Computed values

According to PBEsol, Ba4HfSnPb2O12 (I4/mmm) has an average volume per atom of 14.9 Å³ per atom.
According to r2SCAN, CaCu2Pt3 (Cmmm) has an average volume per atom of 16.7 Å³ per atom.
At the GFN1-xTB (tight binding) level, zinc-blende AlP (F-43m) shows an average volume per atom of 21.5 Å³ per atom.
According to r2SCAN, CGeSi6 (Cm) has an average volume per atom of 17.6 Å³ per atom.